First-principles data

| Formula | System | Functional | Remark | Result |
|---|---|---|---|---|
| isolated slab with 6 metal-atom layers built from bulk ferroelectric Pca21 HfO₂ in the (010) orientation | polar axis c, 2×1 cell, bare, doped with 2 Gd for Hf and 1 O vacancy per 53 Å² cell, dopants in the outermost cation layer at the face with the higher vacuum level before doping | LDA on r²SCAN+rVV10 geometries | not checked against measurements | energy to dissolve cubic bixbyite Gd₂O₃ in the host and precipitate monoclinic HfO₂ -0.363 eV per Gd; vacuum-level shift on doping at the face where the level was initially higher minus that at the face where it was initially lower -1.74 eV |
| a free-standing (101) film of 6 cation layers cut from tetragonal (P42/nmc) Hf0.5Zr0.5O2 | indexed on a 3.6 × 3.6 × 5.2 Å cell, Hf and Zr in alternate planes, with 2 H2O taken up on each face, doped with 2 Gd for Hf and 1 O vacancy per 45 Å² cell, dopants in the second cation layer at the face with the higher vacuum level before doping | r²SCAN+rVV10 | not checked against measurements; includes a lasting rearrangement of the host; includes a move of the O vacancy to the surface | energy to dissolve cubic bixbyite Gd₂O₃ in the host and precipitate monoclinic HfO₂ -0.463 eV per Gd |
| free-standing (101)-oriented anatase TiO₂ film (I41/amd, 6 cation layers thick) | bare 2×1 supercell of 39 Å² with 2 Gd substituting for Ti and 1 O vacancy, dopants in cation layer 2 from the surface | r²SCAN+rVV10 | not checked against measurements | solution energy (taking up bixbyite Gd2O3 and giving off rutile TiO2) 0.734 eV per Gd; change in vacuum-level offset upon doping (face nearer the dopants minus far face) -0.49 eV |